[HSE06] m-ZrO2, Sc substituting for Zr neighboring the O vacancy, charge +2, spin 1/2, on the O site with 3 Zr at a mean 2.09 Å, about C1 symmetry, nucleus: Zr with 7 O at 2.03 to 2.27 Å, 2.22 Å from the atom with the most spin (remark: the sign means little, as η is near 1): quadrupole coupling eQVzz/h of ⁹¹Zr = 22.6 MHz, field-gradient asymmetry η = 0.97